{"formula": "amorphous In-Ga-O with In:Ga = 1:5", "case": "Ga atom (bonded to 5 O; 3.56 Å from the defect) at an O vacancy holding one H (charge -1; as H on metal; the missing O was bonded to 4 Ga; nearest metals Ga at 1.4 Å, Ga at 1.8 Å, Ga at 2.3 Å, Ga at 2.5 Å and Ga at 3.3 Å)", "xc": "HSE06 on r²SCAN geometries", "remark": "such values missed their lab check; a learned potential made the glass; it may ionize in a larger cell; metals trap two of the electrons, and in HSE06 such forms are almost never as stable as charge +1; the sign means little, as η is near 1", "NQCC C_Q for Ga-71 [MHz]": -23.8}
{"formula": "polar orthorhombic (Pca21) Hf0.5Zr0.5O2 with Y on 3.12% of the cation sites and P on 3.12% of the cation sites", "case": "stress-free, one quasi-random Hf15Zr15YPO64 cell, single domain, axis 1 the long one and 3 along the polarization as counted from fluorite", "xc": "r²SCAN+rVV10", "remark": "not checked against measurements", "stiffness coefficient C11 [GPa]": 349, "stiffness coefficient C22 [GPa]": 369, "stiffness coefficient C33 [GPa]": 363, "stiffness coefficient C23 [GPa]": 133, "stiffness coefficient C13 [GPa]": 114, "stiffness coefficient C12 [GPa]": 138}
{"formula": "β-ZrF4 (100) surface", "case": "reaction Zr(acnac)* + F* + Hacnac(g) → Zr(acnac)2* + HF(g) (acnac = 4-iminopent-2-en-2-olate) at a top Zr atom (originally bonded to 6 F), A = 1.54 nm² per surface cell", "xc": "rev-vdW-DF2//r²SCAN+rVV10", "remark": "not checked against measurements; a state may be metastable; crowded by its periodic images", "reaction energy of the ligand's uptake [eV]": 0.49}
{"formula": "Ru(0001) with no preadsorbed species", "case": "gain peak (mostly the symmetric C-H stretch of CH2 bonded to C and Zn) in the infrared difference spectrum (after less before, reacting groups only, field normal to the surface, 20 cm-1 line width) of the step ZnEt2 → ZnEt* + Et*, A_cell = 1.0 nm²", "xc": "r²SCAN+rVV10", "remark": "such values missed their lab check in r2SCAN+rVV10; the product may have lower forms", "ω_harm [cm-1]": 3009}
{"formula": "gaseous MoCl2Br2", "case": "name: dibromodichloromolybdenum", "xc": "G0W0@ωB97X-D3(BJ)//ωB97X-D3(BJ)", "remark": "not checked against measurements", "IE of occupied level 1, numbered from the top with degenerate levels merged [eV]": 9.0, "IE of occupied level 2, numbered from the top with degenerate levels merged [eV]": 10.9, "IE of occupied level 3, numbered from the top with degenerate levels merged [eV]": 11.2, "IE of occupied level 4, numbered from the top with degenerate levels merged [eV]": 11.5, "IE of occupied level 5, numbered from the top with degenerate levels merged [eV]": 12.0, "IE of occupied level 6, numbered from the top with degenerate levels merged [eV]": 12.3}
{"formula": "the gas-phase protolysis WOCl3F + HCl → WOCl4 + HF", "xc": "ωB97X-D3(BJ)", "W–F bond distance (reacting bond, first reactant) [Å]": 1.86, "Mayer bond order of the reacting W-F bond in the first reactant": 0.99, "Hirshfeld charge of W in the first reactant [e]": 0.76, "reacting H-Cl bond distance in reactant 2 [Å]": 1.28, "H–Cl Mayer bond order in the second reactant (reacting bond)": 0.99}
{"formula": "Al2O3 on InGaZn4O7 (both amorphous)", "case": "O atom (bonded to 2 Al at 1.77 to 1.82 Å and 1 In at 2.32 Å; bonded to the added In; 1.8 Å into the amorphous Al2O3 from the interface) at In on Al's site (charge 0; 2.1 Å into the amorphous Al2O3 from the interface) in a stack", "xc": "PBEsol ΔSCF on HSE06 geometries", "remark": "atoms' shifts narrowly missed their lab check; one small model of the interface", "core-level shift (CLS) of O 1s from its mean binding energy inside the pristine (defect-free) amorphous Al2O3 [eV]": -0.03, "initial-state component of the O 1s binding-energy shift, referenced to the average peak position inside the pristine a-Al2O3 [eV]": 0.44, "final-state term in ΔEB(O 1s), taking the interior mean of the defect-free amorphous Al2O3 as zero [eV]": -0.47}
{"formula": "amorphous In-Ga oxide (In:Ga = 2:1)", "case": "O atom (bonded to 2 In and 2 Ga at 1.99 to 2.48 Å), defect-free, quenched sample 8", "xc": "r2SCAN", "remark": "such values missed their lab check; a learned potential made the glass", "¹⁷O quadrupole coupling C_Q (eQV_zz/h) [MHz]": 2.37, "electric-field-gradient (EFG) asymmetry η": 0.46}
{"formula": "amorphous In-Ga-O with In:Ga = 3:1", "case": "O atom (bonded to 3 In and 1 Ga; 2.90 Å from the defect) at an O vacancy (charge +2; the missing O was bonded to 3 In and 1 Ga; nearest metals In at 1.9 Å, In at 2.2 Å, Ga at 2.4 Å, In at 2.6 Å and In at 3.3 Å)", "xc": "r2SCAN", "remark": "such values missed their lab check; a learned potential made the glass; the sign means little, as η is near 1", "¹⁷O quadrupole coupling C_Q (eQV_zz/h) [MHz]": -1.75, "electric-field-gradient (EFG) asymmetry η": 0.98}
{"formula": "a single Fe adatom on Rh(100)", "xc": "transition-state theory on RPBE with r²SCAN+rVV10's prefactor", "remark": "the same calculation in r2SCAN+rVV10 missed its lab check on barriers; the prefactor is assumed, and may be tenfold off", "adatom-surface atom exchange rate per path at 25 °C [s⁻¹]": 9.8e-08, "adatom-surface atom exchange rate per path at 100 °C [s⁻¹]": 0.00085, "adatom-surface atom exchange rate per path at 250 °C [s⁻¹]": 26, "adatom-surface atom exchange rate per path at 400 °C [s⁻¹]": 8000}
{"formula": "hydroxylated hexagonal La2O3(0001) at a coverage of 10.0 OH per nm²", "case": "reaction O-La(C5H5)2* + H2O → O-La(C5H5)(OH)* + CpH (co-reactant's ligand exchange; following O-H* + LaCp3 → O-La(C5H5)2* + CpH; the grafted La is bonded to one O and two OH of the surface), lateral cell area of 1.20 nm²", "xc": "rev-vdW-DF2//r²SCAN+rVV10", "remark": "not checked against measurements; the reference surface relaxed to a lower form; the surface rearranged as it relaxed", "energy of adsorption before reaction, with negative values for bound states [eV]": -0.91, "energy of the separated products relative to the separated reactants [eV]": 0.08, "energy of the adsorbed products relative to the separated reactants, before desorption [eV]": -0.42, "desorption energy of the gas-phase product [eV]": 0.50}
{"formula": "ScAl", "sg": "Pm-3m", "case": "sodium diffusion by exchange with a vacancy, occupying the Al lattice site, associated with a missing Al atom", "xc": "RPBE on r²SCAN geometries", "remark": "not checked against measurements; the whole cell distorts, so it may depend on the cell's size; an upper bound; activation energies built on it missed their lab check", "migration barrier in all three dimensions [eV]": 2.54, "peak energy of the highest impurity–vacancy exchange step, measured from the most strongly bound impurity–vacancy pair [eV]": 1.14}
{"formula": "polar orthorhombic Pca21 phase of HfO2 in which lanthanum replaces 12.5% of the cations, filling consecutive cation planes normal to c one at a time, and 3.12% of the oxygen atoms are removed for charge balance", "case": "zero stress, Hf28La4O62 supercell, homogeneous polarization switching via the tetragonal phase", "xc": "PBEsol", "remark": "not checked against measurements; the polar phase is strongly distorted; the tetragonal structure is no minimum here, so the path may pass by others", "activation barrier for ferroelectric switching [meV per formula unit]": 104.1, "energy of the switched state referenced to the as-built state, dopants staying on the same sites [meV per formula unit]": 88.3, "switched charge density along c divided by two (Ps) [μC/cm²]": 40.0}
{"formula": "an N dangling bond (backed by two Si) near the interface of Si3N4 on the polar faces of Al0.25Ga0.75N", "case": "2.7 Å into the amorphous Si3N4 from interface 1, the metal face, (0001), of Al0.25Ga0.75N against Si3N4, total charge 0, reaction: N• + H2 → N-H + H", "xc": "HSE06", "remark": "one path at one site in one model; the dangling bond's spin starts on another atom; not checked against measurements", "reaction energy referenced to isolated reactants, with the products fully separated [eV]": -0.29}
{"formula": "hydrogenated amorphous SiC with 42 atomic percent hydrogen (simulated as Si40C44H60)", "case": "reaction Si-Si + HBr → Si-Br + H-Si of one molecule with one Si-Si bond, 3 typical bonds, averaged", "xc": "r²SCAN+rVV10", "remark": "barely checked against measurements; the glass is a bond-switching model; probably about 0.2 eV too low, to judge by coupled cluster on molecules; many such bonds gave no path", "transition-state energy relative to the gas-phase molecule and pristine glass [eV]": 1.79, "ΔE‡ relative to the molecule's lowest minimum beside the bond [eV]": 1.35}
{"formula": "Si(111), with one H on each top Si atom", "case": "etch step OH(g) → OH (on its neighbour Si and a further Si), with the surface's Si-Si parted (the first reaction of OH• near the Si-Si back bond of (*Si)2Si(OH)2; once the site has reacted with 1 H2O), 1.15 nm² cell", "xc": "rev-vdW-DF2//r²SCAN+rVV10", "remark": "r2SCAN+rVV10 missed its lab check on barriers; a barrierless path may exist; a lower path may exist; another bond may react more easily; its electronic state is in doubt; semilocal DFT tends to lower or remove radicals' barriers", "ΔE‡ relative to the initial state [eV]": 0.33, "apparent activation barrier relative to the separated reactants [eV]": -1.99, "Ea,rev [eV]": 0.01, "overall barrier (largest rise from any state to a later one) [eV]": 0.33}
{"formula": "wurtzite ZnO with Mn on 33.3% of the cation sites", "case": "stress-free, one quasi-random Zn32Mn16O48 cell, uniform polarization reversal through the layered hexagonal structure", "xc": "PBEsol", "remark": "not checked against measurements; an electronic state is unsure; a structure has almost no gap, so the k-mesh may be too coarse", "activation barrier for ferroelectric switching [meV per formula unit]": 91.2, "energy of the switched state referenced to the as-built state, dopants staying on the same sites [meV per formula unit]": 0.1}
{"formula": "the gas-phase protolysis TiCl4 + CH3CH2OH → Ti(CH3CH2O)Cl3 + HCl", "xc": "ωB97X-D3(BJ)", "Ti–O internuclear separation for the new bond in the first-listed product [Å]": 1.71, "Ti-O Mayer BO (bond formed, product 1)": 1.18, "first product's Hirshfeld charge on titanium [e]": 0.48, "length of the new hydrogen–chlorine bond in the second reaction product [Å]": 1.28, "H–Cl Mayer bond order in the second product (new bond)": 0.99}
{"formula": "surface step Ru(CH3)Cl3* + H* → RuCl3* + CH4* on the Al/Ru-terminated (110) face of RuAl", "xc": "optB88-vdW//rev-vdW-DF2", "remark": "this method puts whole depositions too far uphill", "surface reaction energy ΔE, each adsorbate in its own cell [eV]": 0.56}
{"formula": "monoclinic ZrO2", "case": "complex formed by a niobium-on-zirconium substitution and an yttrium-on-zirconium substitution, minimum-energy configuration at every charge state", "xc": "r2SCAN", "remark": "the supercell may bias an open shell's anisotropy; not checked against measurements", "lowest eigenvalue of the elastic dipole tensor in charge state -1, with the Fermi level at the VBM (positive for lattice expansion) [eV]": 2.6, "median eigenvalue of Pij for q = -1 and EF = Ev (positive = lattice expansion) [eV]": 4.6, "largest elastic dipole eigenvalue at charge -1, Fermi energy at the valence-band maximum (positive if the lattice expands) [eV]": 8.2}
{"formula": "an extra Co atom in amorphous SrTiO3", "case": "charge 0, mean over cells' lowest sites", "xc": "r2SCAN", "remark": "this method missed its lab check; a learned potential made the glass", "minimum interatomic distance to Co [Å]": 1.90}
{"formula": "cubic diamond (C)", "case": "complex formed by sulfur on a lattice site and a vacancy, overall spin moment 0 μB when the defect charge is 0, 1 μB when it is -1", "xc": "HISS", "remark": "such values missed their lab check", "emission FWHM at 0 K for electron capture in charge state 0 [eV]": 0.35, "emission linewidth at 0 K for hole capture by the -1 charge state [eV]": 0.34}
{"formula": "hydroxylated monoclinic HfO2(001), with 7.6 bridging OH per nm²", "case": "surface Hf atom (bonded to 6 O, and to 2 F of the adsorbate; 1.3 Å below the adsorbate-free surface's top heavy atom) beside reacted XeF2 (split into Xe (with no bond to the surface) and 2 × F (on Hf)), coverage 0.95 per nm²", "xc": "r²SCAN+rVV10", "remark": "other products may be lower", "smallest bonded Hf–O distance [Å]": 2.04, "maximum bond distance r_max(Hf–O) [Å]": 2.38, "length of the shortest hafnium–fluorine bond to the adsorbate [Å]": 2.02, "max. Hf-F bond length (substrate-adsorbate) [Å]": 2.16}
{"formula": "reaction SiH3CH3* → CH3* + SiH3* on Si-terminated MnP-type RhSi(011) (axes b < a < c) precovered with 4.4 PF3 per nm²", "case": "lateral cell area: 1.58 nm²", "xc": "harmonic transition-state theory on r²SCAN+rVV10//rev-vdW-DF2", "remark": "the same calculation in rev-vdW-DF2 missed its lab check on clean surfaces' barriers; only an estimate, as no saddle converged", "log10(kf/s⁻¹) at 200 °C": -11.4, "log10(kf/s⁻¹) at 300 °C": -7.3, "log10(kf/s⁻¹) at 400 °C": -4.5, "log10(k_rev/s⁻¹) at 300 °C, per site at unit coverages": -9.8, "decadic logarithm of the reactive sticking coefficient at 300 °C in the absence of blocking by the layer": -20.0}